Relaxed structures from a DFT study of Sn at the coincidence interface of Cu(111) with Mo(110)

They can include metastable forms and reference structures, such as a clean host or a free molecule. Learned potentials proposed many of the starting structures, and made any amorphous part.

A periodic cell (Cu119Mo64Sn), relaxed in r2SCAN with the first 36 atoms held:
184
Lattice="0 8.7579 0 -12.641 0 0 0 0.8356 21.565" pbc="T T T"
Mo -6.315 2.21 18.606
Mo -3.156 2.21 18.606
Mo -12.635 2.297 18.583
Mo -9.477 2.297 18.583
Mo -7.895 4.444 18.608
Mo -4.735 4.381 18.596
Mo -1.576 4.444 18.608
Mo -11.056 4.502 18.569
Mo -6.315 6.589 18.606
Mo -3.156 6.589 18.606
Mo -12.635 6.676 18.583
Mo -9.477 6.676 18.583
Mo -7.895 8.823 18.608
Mo -4.735 8.76 18.596
Mo -1.576 8.823 18.608
Mo -11.056 8.881 18.569
Cu -12.337 0.943 20.82
Cu -9.775 0.943 20.82
Cu -4.735 1.408 20.832
Cu -11.056 3.079 20.787
Cu -12.337 5.322 20.82
Cu -9.775 5.322 20.82
Cu -4.735 5.787 20.832
Cu -11.056 7.458 20.787
Cu -7.267 1.236 20.907
Cu -2.204 1.236 20.907
Cu -8.517 3.266 20.888
Cu -0.954 3.266 20.888
Cu -6.01 3.55 20.863
Cu -3.46 3.55 20.863
Cu -7.267 5.615 20.907
Cu -2.204 5.615 20.907
Cu -8.517 7.645 20.888
Cu -0.954 7.645 20.888
Cu -6.01 7.929 20.863
Cu -3.46 7.929 20.863
Cu -12.326 1.753 1.341
Cu -9.784 1.753 1.342
Cu -11.055 3.928 1.323
Cu -12.325 6.134 1.337
Cu -9.784 6.134 1.339
Cu -11.054 8.308 1.322
Cu -7.237 1.853 1.395
Cu -4.735 1.903 1.381
Cu -2.233 1.852 1.395
Cu -8.51 3.988 1.37
Cu -0.96 3.988 1.369
Cu -5.982 4.082 1.39
Cu -3.489 4.081 1.39
Cu -7.237 6.234 1.394
Cu -2.232 6.233 1.394
Cu -4.735 6.285 1.383
Cu -8.507 8.367 1.374
Cu -0.961 8.367 1.372
Cu -5.98 8.459 1.396
Cu -3.489 8.458 1.396
Cu -11.054 1.077 3.39
Cu -8.517 1.1 3.422
Cu -0.949 1.099 3.423
Cu -12.32 3.271 3.396
Cu -9.789 3.272 3.396
Cu -7.254 3.312 3.44
Cu -2.214 3.311 3.441
Cu -11.054 5.457 3.383
Cu -8.523 5.483 3.414
Cu -0.944 5.482 3.416
Cu -12.318 7.653 3.396
Cu -9.789 7.654 3.395
Cu -5.988 1.132 3.46
Cu -3.478 1.131 3.462
Cu -4.733 3.328 3.453
Cu -5.99 5.515 3.455
Cu -3.475 5.515 3.456
Cu -7.249 7.689 3.452
Cu -4.732 7.703 3.473
Cu -2.215 7.688 3.453
Cu -12.307 0.371 5.461
Cu -9.792 0.371 5.461
Cu -7.257 0.392 5.51
Cu -4.728 0.405 5.535
Cu -2.199 0.393 5.509
Cu -11.05 2.556 5.454
Cu -8.529 2.568 5.475
Cu -5.995 2.596 5.506
Cu -3.462 2.596 5.507
Cu -0.93 2.569 5.474
Cu -9.797 4.75 5.453
Cu -12.303 4.75 5.452
Cu -7.274 4.783 5.484
Cu -4.728 4.798 5.511
Cu -2.183 4.784 5.484
Cu -11.05 6.937 5.452
Cu -8.532 6.952 5.475
Cu -5.991 6.971 5.538
Cu -3.463 6.972 5.538
Cu -0.924 6.953 5.475
Cu -12.288 1.808 7.528
Cu -9.808 1.808 7.527
Cu -11.048 3.988 7.531
Cu -8.565 4.033 7.521
Cu -0.891 4.032 7.522
Cu -6.051 4.118 7.512
Cu -3.405 4.118 7.512
Cu -12.286 6.188 7.527
Cu -9.809 6.188 7.524
Cu -11.048 8.364 7.538
Cu -8.557 8.411 7.532
Cu -0.898 8.41 7.533
Cu -7.287 1.878 7.554
Cu -4.729 1.898 7.565
Cu -2.168 1.877 7.555
Cu -7.29 6.276 7.559
Cu -4.727 6.304 7.626
Cu -2.165 6.276 7.561
Cu -6.003 8.476 7.6
Cu -3.453 8.476 7.601
Cu -8.552 1.123 9.598
Cu -0.902 1.12 9.6
Cu -12.288 3.174 9.632
Cu -9.806 3.176 9.63
Cu -7.359 3.438 9.624
Cu -2.095 3.435 9.623
Cu -8.552 5.495 9.588
Cu -0.902 5.49 9.591
Cu -12.304 7.552 9.637
Cu -9.791 7.556 9.633
Cu -7.316 7.859 9.63
Cu -2.136 7.856 9.63
Cu -11.048 0.931 9.666
Cu -6.051 1.319 9.681
Cu -3.401 1.318 9.681
Sn -4.726 3.65 9.691
Cu -11.047 5.319 9.663
Cu -6.08 5.848 9.727
Cu -3.371 5.848 9.729
Cu -4.725 7.99 9.731
Mo -7.883 2.225 11.919
Mo -1.564 2.23 11.92
Mo -11.043 2.293 11.914
Mo -12.626 4.471 11.902
Mo -9.456 4.466 11.9
Mo -7.895 6.617 11.906
Mo -1.552 6.621 11.907
Mo -11.042 6.673 11.916
Mo -12.623 8.847 11.909
Mo -9.462 8.843 11.907
Mo -6.304 8.753 11.938
Mo -3.142 8.756 11.939
Mo -4.725 2.143 12.003
Mo -6.331 4.402 11.982
Mo -3.113 4.404 11.982
Mo -4.725 6.569 11.964
Mo -12.629 2.264 14.129
Mo -9.468 2.263 14.129
Mo -7.892 4.431 14.144
Mo -1.564 4.432 14.144
Mo -11.049 4.463 14.126
Mo -12.627 6.644 14.131
Mo -9.469 6.642 14.132
Mo -11.048 8.842 14.13
Mo -7.89 8.804 14.143
Mo -1.566 8.805 14.141
Mo -6.312 2.209 14.161
Mo -3.144 2.21 14.162
Mo -4.728 4.4 14.172
Mo -6.313 6.6 14.162
Mo -3.144 6.6 14.162
Mo -4.728 8.765 14.169
Mo -7.892 2.247 16.384
Mo -4.729 2.211 16.393
Mo -1.567 2.248 16.384
Mo -11.05 2.281 16.366
Mo -6.313 4.412 16.391
Mo -3.147 4.413 16.392
Mo -12.629 4.461 16.372
Mo -9.47 4.461 16.373
Mo -7.89 6.626 16.383
Mo -4.729 6.591 16.397
Mo -1.568 6.628 16.384
Mo -11.05 6.66 16.366
Mo -12.63 8.841 16.371
Mo -9.469 8.839 16.371
Mo -6.311 8.791 16.394
Mo -3.147 8.791 16.395

A periodic cell (Cu119Mo64Sn), relaxed in r2SCAN with the first 36 atoms held:
184
Lattice="0 8.7579 0 -12.641 0 0 0 0.8356 21.565" pbc="T T T"
Mo -6.315 2.21 18.606
Mo -3.156 2.21 18.606
Mo -12.635 2.297 18.583
Mo -9.477 2.297 18.583
Mo -7.895 4.444 18.608
Mo -4.735 4.381 18.596
Mo -1.576 4.444 18.608
Mo -11.056 4.502 18.569
Mo -6.315 6.589 18.606
Mo -3.156 6.589 18.606
Mo -12.635 6.676 18.583
Mo -9.477 6.676 18.583
Mo -7.895 8.823 18.608
Mo -4.735 8.76 18.596
Mo -1.576 8.823 18.608
Mo -11.056 8.881 18.569
Cu -12.337 0.943 20.82
Cu -9.775 0.943 20.82
Cu -4.735 1.408 20.832
Cu -11.056 3.079 20.787
Cu -12.337 5.322 20.82
Cu -9.775 5.322 20.82
Cu -4.735 5.787 20.832
Cu -11.056 7.458 20.787
Cu -7.267 1.236 20.907
Cu -2.204 1.236 20.907
Cu -8.517 3.266 20.888
Cu -0.954 3.266 20.888
Cu -6.01 3.55 20.863
Cu -3.46 3.55 20.863
Cu -7.267 5.615 20.907
Cu -2.204 5.615 20.907
Cu -8.517 7.645 20.888
Cu -0.954 7.645 20.888
Cu -6.01 7.929 20.863
Cu -3.46 7.929 20.863
Cu -12.309 1.753 1.338
Cu -9.769 1.753 1.34
Cu -11.039 3.929 1.321
Cu -12.31 6.132 1.341
Cu -9.768 6.133 1.339
Cu -11.04 8.306 1.324
Cu -7.221 1.854 1.393
Cu -4.719 1.905 1.38
Cu -2.216 1.854 1.394
Cu -8.492 3.989 1.369
Cu -0.944 3.988 1.369
Cu -5.964 4.082 1.391
Cu -3.472 4.082 1.395
Cu -7.218 6.233 1.397
Cu -2.216 6.23 1.4
Cu -4.716 6.282 1.386
Cu -8.492 8.366 1.372
Cu -0.944 8.366 1.371
Cu -5.963 8.46 1.391
Cu -3.472 8.458 1.393
Cu -11.023 1.075 3.388
Cu -8.489 1.101 3.418
Cu -0.915 1.099 3.416
Cu -12.285 3.273 3.391
Cu -9.756 3.275 3.39
Cu -7.224 3.315 3.44
Cu -2.181 3.312 3.443
Cu -11.021 5.457 3.386
Cu -8.488 5.483 3.418
Cu -0.916 5.476 3.426
Cu -12.29 7.648 3.399
Cu -9.756 7.653 3.397
Cu -7.217 7.69 3.447
Cu -2.184 7.686 3.449
Cu -5.96 1.135 3.453
Cu -3.446 1.135 3.453
Cu -4.703 3.329 3.459
Cu -5.955 5.512 3.466
Cu -3.445 5.51 3.472
Cu -4.701 7.704 3.464
Cu -10.995 2.556 5.445
Cu -12.26 0.366 5.455
Cu -9.744 0.369 5.46
Cu -7.216 0.395 5.501
Cu -4.685 0.412 5.513
Cu -2.15 0.395 5.489
Cu -8.486 2.571 5.47
Cu -5.962 2.606 5.504
Cu -3.418 2.605 5.505
Cu -0.871 2.576 5.458
Cu -12.253 4.75 5.453
Cu -9.742 4.75 5.458
Cu -7.218 4.778 5.502
Cu -4.681 4.787 5.545
Cu -2.15 4.771 5.517
Cu -10.999 6.935 5.454
Cu -8.48 6.95 5.478
Cu -0.886 6.944 5.481
Cu -5.944 6.973 5.532
Cu -3.418 6.97 5.529
Cu -12.208 1.816 7.508
Cu -9.733 1.803 7.53
Cu -7.234 1.878 7.547
Cu -4.72 1.939 7.523
Cu -2.074 1.907 7.494
Cu -10.97 3.987 7.529
Cu -8.488 4.021 7.532
Cu -0.828 4.054 7.53
Cu -12.214 6.195 7.517
Cu -9.733 6.18 7.536
Cu -10.973 8.365 7.532
Cu -8.487 8.397 7.534
Cu -0.836 8.409 7.528
Cu -5.955 4.111 7.587
Cu -3.395 4.109 7.615
Cu -7.225 6.253 7.557
Cu -4.672 6.295 7.616
Cu -2.121 6.263 7.574
Cu -5.954 8.476 7.58
Cu -3.398 8.46 7.556
Cu -8.464 1.059 9.606
Cu -0.756 1.141 9.589
Cu -12.206 3.212 9.605
Cu -7.216 3.404 9.609
Cu -8.455 5.44 9.61
Cu -0.8 5.58 9.592
Cu -12.206 7.604 9.615
Cu -7.214 7.783 9.617
Cu -2.064 7.825 9.641
Cu -10.942 0.943 9.658
Cu -6.015 1.338 9.675
Sn -3.368 1.437 9.681
Cu -9.7 3.149 9.65
Cu -2.018 3.595 9.674
Cu -10.961 5.321 9.659
Cu -5.975 5.735 9.681
Cu -3.363 5.778 9.715
Cu -9.7 7.521 9.652
Cu -4.7 7.91 9.701
Cu -4.712 3.685 9.755
Mo -7.905 2.25 11.903
Mo -1.572 2.235 11.947
Mo -11.073 2.295 11.908
Mo -6.347 4.403 11.931
Mo -9.489 4.475 11.912
Mo -0.005 4.457 11.895
Mo -7.91 6.628 11.909
Mo -1.589 6.59 11.919
Mo -11.068 6.67 11.914
Mo -6.328 8.767 11.939
Mo -0.008 8.83 11.912
Mo -9.485 8.853 11.91
Mo -4.79 2.207 12.01
Mo -3.178 4.387 11.956
Mo -4.756 6.554 11.952
Mo -3.174 8.719 11.999
Mo -9.488 2.267 14.129
Mo -0.006 2.26 14.13
Mo -7.91 4.436 14.141
Mo -1.583 4.425 14.149
Mo -11.066 4.463 14.127
Mo -9.486 6.647 14.132
Mo -0.005 6.633 14.131
Mo -11.067 8.841 14.126
Mo -7.908 8.815 14.137
Mo -6.334 2.225 14.159
Mo -3.164 2.217 14.169
Mo -4.75 4.405 14.171
Mo -6.329 6.599 14.153
Mo -3.166 6.582 14.166
Mo -4.75 8.77 14.169
Mo -1.582 8.796 14.151
Mo -4.742 2.213 16.394
Mo -1.578 2.245 16.386
Mo -11.06 2.281 16.366
Mo -7.903 2.25 16.384
Mo -6.322 4.416 16.39
Mo -3.158 4.411 16.397
Mo -9.481 4.462 16.372
Mo 0 4.459 16.371
Mo -7.902 6.629 16.381
Mo -4.74 6.592 16.397
Mo -1.578 6.623 16.388
Mo -11.06 6.66 16.365
Mo -12.64 8.838 16.372
Mo -9.48 8.841 16.372
Mo -6.324 8.794 16.39
Mo -3.158 8.788 16.393

A periodic cell (Cu119Mo64Sn), relaxed in r2SCAN with the first 36 atoms held:
184
Lattice="0 8.7579 0 -12.641 0 0 0 0.8356 21.565" pbc="T T T"
Mo -6.315 2.21 18.606
Mo -3.156 2.21 18.606
Mo -12.635 2.297 18.583
Mo -9.477 2.297 18.583
Mo -7.895 4.444 18.608
Mo -4.735 4.381 18.596
Mo -1.576 4.444 18.608
Mo -11.056 4.502 18.569
Mo -6.315 6.589 18.606
Mo -3.156 6.589 18.606
Mo -12.635 6.676 18.583
Mo -9.477 6.676 18.583
Mo -7.895 8.823 18.608
Mo -4.735 8.76 18.596
Mo -1.576 8.823 18.608
Mo -11.056 8.881 18.569
Cu -12.337 0.943 20.82
Cu -9.775 0.943 20.82
Cu -4.735 1.408 20.832
Cu -11.056 3.079 20.787
Cu -12.337 5.322 20.82
Cu -9.775 5.322 20.82
Cu -4.735 5.787 20.832
Cu -11.056 7.458 20.787
Cu -7.267 1.236 20.907
Cu -2.204 1.236 20.907
Cu -8.517 3.266 20.888
Cu -0.954 3.266 20.888
Cu -6.01 3.55 20.863
Cu -3.46 3.55 20.863
Cu -7.267 5.615 20.907
Cu -2.204 5.615 20.907
Cu -8.517 7.645 20.888
Cu -0.954 7.645 20.888
Cu -6.01 7.929 20.863
Cu -3.46 7.929 20.863
Cu -12.326 1.728 1.333
Cu -9.783 1.728 1.335
Cu -11.054 3.901 1.318
Cu -12.324 6.105 1.337
Cu -9.784 6.105 1.339
Cu -11.054 8.279 1.317
Cu -7.235 1.834 1.396
Cu -2.233 1.834 1.395
Cu -4.734 1.884 1.385
Cu -8.507 3.966 1.37
Cu -0.96 3.966 1.369
Cu -5.979 4.063 1.394
Cu -3.489 4.063 1.393
Cu -7.238 6.213 1.4
Cu -2.231 6.212 1.399
Cu -4.734 6.265 1.385
Cu -8.508 8.343 1.37
Cu -0.96 8.343 1.369
Cu -5.982 8.44 1.398
Cu -3.487 8.44 1.398
Cu -11.054 1.031 3.376
Cu -8.519 1.061 3.412
Cu -0.947 1.06 3.413
Cu -12.319 3.228 3.39
Cu -9.788 3.229 3.389
Cu -7.25 3.279 3.442
Cu -2.215 3.278 3.443
Cu -11.053 5.403 3.388
Cu -8.522 5.44 3.423
Cu -0.943 5.439 3.424
Cu -12.317 7.603 3.391
Cu -9.79 7.604 3.391
Cu -5.99 1.101 3.464
Cu -3.475 1.101 3.465
Cu -4.732 3.296 3.462
Cu -5.989 5.483 3.462
Cu -3.475 5.482 3.463
Cu -7.257 7.654 3.453
Cu -4.732 7.674 3.468
Cu -2.208 7.653 3.454
Cu -12.309 0.299 5.44
Cu -9.789 0.299 5.441
Cu -11.048 2.489 5.441
Cu -11.048 6.844 5.447
Cu -7.264 0.347 5.505
Cu -2.192 0.348 5.503
Cu -4.728 0.377 5.531
Cu -8.519 2.514 5.461
Cu -0.936 2.515 5.46
Cu -5.991 2.561 5.519
Cu -3.463 2.562 5.518
Cu -12.306 4.675 5.467
Cu -9.789 4.675 5.467
Cu -7.26 4.73 5.503
Cu -2.194 4.731 5.502
Cu -4.727 4.758 5.525
Cu -8.536 6.886 5.485
Cu -5.995 6.938 5.526
Cu -3.459 6.938 5.525
Cu -0.92 6.887 5.485
Cu -12.329 1.741 7.48
Cu -9.764 1.739 7.48
Cu -7.255 1.823 7.547
Cu -2.197 1.823 7.548
Cu -8.525 3.949 7.531
Cu -0.926 3.949 7.532
Cu -11.046 8.227 7.468
Cu -8.531 8.324 7.538
Cu -0.921 8.325 7.539
Cu -4.726 1.895 7.584
Cu -11.046 3.901 7.551
Cu -5.989 4.067 7.576
Cu -3.463 4.066 7.578
Cu -12.302 6.082 7.556
Cu -9.79 6.082 7.553
Cu -7.267 6.199 7.557
Cu -2.185 6.198 7.559
Cu -4.727 6.272 7.591
Cu -5.993 8.441 7.579
Cu -3.46 8.44 7.58
Cu -8.398 1.016 9.617
Cu -1.051 1.014 9.619
Cu -12.386 3.135 9.649
Cu -9.705 3.135 9.647
Cu -7.21 3.331 9.61
Cu -2.239 3.328 9.611
Cu -8.449 5.356 9.612
Cu -1.002 5.354 9.615
Cu -7.213 7.712 9.608
Cu -2.237 7.71 9.609
Sn -11.046 0.823 9.663
Cu -5.958 1.284 9.664
Cu -3.49 1.282 9.662
Cu -4.724 3.528 9.697
Cu -11.045 5.226 9.697
Cu -5.974 5.659 9.667
Cu -3.475 5.658 9.666
Cu -12.399 7.375 9.695
Cu -9.692 7.377 9.691
Cu -4.724 7.899 9.699
Mo -7.883 2.249 11.919
Mo -4.72 2.19 11.942
Mo -1.557 2.253 11.922
Mo -6.304 4.391 11.927
Mo -3.139 4.394 11.927
Mo -12.621 4.483 11.916
Mo -9.464 4.481 11.915
Mo -7.877 6.615 11.903
Mo -4.721 6.566 11.943
Mo -1.565 6.62 11.906
Mo -11.042 6.669 11.941
Mo -6.309 8.77 11.922
Mo -3.136 8.773 11.922
Mo -11.041 2.337 11.98
Mo -9.436 8.834 11.963
Mo -0.009 8.834 11.966
Mo -6.309 2.225 14.144
Mo -3.147 2.226 14.144
Mo -12.632 2.279 14.148
Mo -9.464 2.278 14.148
Mo -7.887 4.441 14.141
Mo -4.728 4.404 14.15
Mo -1.569 4.443 14.142
Mo -11.048 4.482 14.149
Mo -12.633 6.647 14.148
Mo -9.463 6.646 14.148
Mo -6.306 6.603 14.144
Mo -3.15 6.604 14.146
Mo -7.883 8.815 14.144
Mo -4.729 8.784 14.146
Mo -1.573 8.815 14.144
Mo -11.048 8.846 14.154
Mo -4.729 2.218 16.387
Mo -11.049 2.288 16.372
Mo -7.887 2.253 16.383
Mo -1.57 2.253 16.383
Mo -6.308 4.418 16.386
Mo -3.149 4.418 16.387
Mo -12.631 4.467 16.38
Mo -9.467 4.466 16.38
Mo -7.887 6.63 16.383
Mo -4.729 6.597 16.386
Mo -1.571 6.632 16.385
Mo -11.049 6.666 16.377
Mo -12.633 8.845 16.376
Mo -9.466 8.844 16.377
Mo -6.308 8.796 16.385
Mo -3.151 8.798 16.387

A periodic cell (Cu119Mo64Sn), relaxed in r2SCAN with the first 36 atoms held:
184
Lattice="0 8.7579 0 -12.641 0 0 0 0.8356 21.565" pbc="T T T"
Mo -6.315 2.21 18.606
Mo -3.156 2.21 18.606
Mo -12.635 2.297 18.583
Mo -9.477 2.297 18.583
Mo -7.895 4.444 18.608
Mo -4.735 4.381 18.596
Mo -1.576 4.444 18.608
Mo -11.056 4.502 18.569
Mo -6.315 6.589 18.606
Mo -3.156 6.589 18.606
Mo -12.635 6.676 18.583
Mo -9.477 6.676 18.583
Mo -7.895 8.823 18.608
Mo -4.735 8.76 18.596
Mo -1.576 8.823 18.608
Mo -11.056 8.881 18.569
Cu -12.337 0.943 20.82
Cu -9.775 0.943 20.82
Cu -4.735 1.408 20.832
Cu -11.056 3.079 20.787
Cu -12.337 5.322 20.82
Cu -9.775 5.322 20.82
Cu -4.735 5.787 20.832
Cu -11.056 7.458 20.787
Cu -7.267 1.236 20.907
Cu -2.204 1.236 20.907
Cu -8.517 3.266 20.888
Cu -0.954 3.266 20.888
Cu -6.01 3.55 20.863
Cu -3.46 3.55 20.863
Cu -7.267 5.615 20.907
Cu -2.204 5.615 20.907
Cu -8.517 7.645 20.888
Cu -0.954 7.645 20.888
Cu -6.01 7.929 20.863
Cu -3.46 7.929 20.863
Cu -12.34 1.726 1.333
Cu -9.8 1.73 1.34
Cu -11.069 3.903 1.318
Cu -12.34 6.106 1.334
Cu -9.799 6.11 1.34
Cu -11.07 8.28 1.322
Cu -7.257 1.835 1.403
Cu -2.25 1.831 1.391
Cu -4.753 1.885 1.387
Cu -8.524 3.968 1.373
Cu -0.977 3.963 1.363
Cu -6 4.061 1.398
Cu -3.509 4.061 1.389
Cu -7.254 6.216 1.399
Cu -2.25 6.212 1.391
Cu -4.755 6.265 1.382
Cu -8.526 8.348 1.377
Cu -0.975 8.34 1.367
Cu -6 8.443 1.398
Cu -3.506 8.44 1.394
Cu -11.086 1.029 3.385
Cu -8.557 1.065 3.43
Cu -0.976 1.054 3.41
Cu -12.35 3.228 3.382
Cu -9.821 3.233 3.393
Cu -2.248 3.271 3.433
Cu -11.084 5.412 3.384
Cu -8.552 5.448 3.42
Cu -0.979 5.436 3.408
Cu -12.349 7.6 3.395
Cu -9.822 7.611 3.403
Cu -2.243 7.65 3.445
Cu -6.024 1.104 3.467
Cu -3.505 1.098 3.463
Cu -7.288 3.279 3.454
Cu -4.766 3.294 3.466
Cu -6.024 5.483 3.462
Cu -3.513 5.481 3.452
Cu -7.287 7.661 3.452
Cu -4.766 7.675 3.463
Cu -12.354 0.28 5.45
Cu -11.097 2.484 5.441
Cu -0.978 2.502 5.448
Cu -12.354 4.683 5.443
Cu -9.846 0.306 5.474
Cu -2.234 0.337 5.501
Cu -7.311 0.358 5.512
Cu -4.774 0.376 5.529
Cu -8.58 2.52 5.486
Cu -6.042 2.563 5.528
Cu -3.508 2.551 5.517
Cu -9.831 4.692 5.451
Cu -7.309 4.738 5.506
Cu -2.252 4.722 5.473
Cu -4.78 4.758 5.521
Cu -11.095 6.862 5.466
Cu -8.575 6.902 5.484
Cu -6.041 6.945 5.521
Cu -3.51 6.935 5.516
Cu -0.975 6.874 5.473
Cu -12.365 1.666 7.469
Cu -9.853 1.729 7.541
Cu -2.25 1.794 7.548
Cu -11.081 3.918 7.487
Cu -8.589 3.974 7.537
Cu -1.011 3.956 7.474
Cu -12.36 6.098 7.547
Cu -9.846 6.116 7.534
Cu -2.255 6.17 7.539
Cu -0.981 8.29 7.544
Cu -8.597 8.35 7.542
Cu -7.328 1.842 7.564
Cu -4.793 1.887 7.589
Cu -3.537 4.048 7.558
Cu -6.058 4.076 7.577
Cu -7.322 6.226 7.559
Cu -4.794 6.273 7.586
Cu -11.106 8.265 7.566
Cu -3.519 8.425 7.575
Cu -6.056 8.454 7.583
Cu -1.111 0.863 9.648
Cu -8.546 1.044 9.601
Cu -3.567 1.237 9.643
Cu -2.382 3.306 9.602
Cu -7.293 3.396 9.623
Cu -8.544 5.429 9.602
Cu -1.079 5.383 9.623
Cu -3.57 5.604 9.642
Cu -9.79 7.483 9.648
Cu -2.335 7.625 9.601
Cu -7.304 7.771 9.626
Cu -11.062 0.784 9.721
Cu -6.064 1.31 9.685
Sn -12.406 3.033 9.655
Cu -9.738 3.122 9.655
Cu -4.826 3.516 9.691
Cu -11.054 5.304 9.663
Cu -6.062 5.696 9.682
Cu -12.41 7.437 9.685
Cu -4.809 7.895 9.693
Mo -7.862 2.227 11.906
Mo -4.693 2.188 11.936
Mo -1.552 2.243 11.943
Mo -6.279 4.385 11.933
Mo -3.115 4.409 11.93
Mo -9.438 4.469 11.923
Mo -7.859 6.605 11.91
Mo -4.695 6.569 11.939
Mo -1.531 6.647 11.911
Mo -11.013 6.684 11.924
Mo -9.426 8.832 11.911
Mo -6.276 8.761 11.935
Mo -3.113 8.781 11.913
Mo -12.59 8.852 11.938
Mo -10.979 2.276 11.986
Mo -12.592 4.52 11.98
Mo -6.29 2.221 14.143
Mo -3.131 2.228 14.144
Mo -9.442 2.263 14.147
Mo -7.87 4.431 14.138
Mo -4.709 4.406 14.146
Mo -1.554 4.45 14.149
Mo -9.448 6.648 14.139
Mo -6.29 6.599 14.147
Mo -3.131 6.614 14.146
Mo -7.866 8.809 14.141
Mo -4.711 8.784 14.148
Mo -1.554 8.82 14.148
Mo -12.614 2.271 14.155
Mo -11.028 4.476 14.15
Mo -12.613 6.665 14.151
Mo -11.027 8.843 14.15
Mo -7.875 2.249 16.383
Mo -4.72 2.219 16.386
Mo -11.038 2.285 16.374
Mo -1.561 2.256 16.384
Mo -6.299 4.416 16.386
Mo -3.139 4.42 16.386
Mo -12.621 4.469 16.377
Mo -9.457 4.464 16.376
Mo -7.876 6.628 16.382
Mo -4.718 6.597 16.386
Mo -1.559 6.635 16.387
Mo -11.039 6.665 16.376
Mo -12.621 8.847 16.381
Mo -9.455 8.841 16.377
Mo -6.298 8.794 16.385
Mo -3.139 8.799 16.387
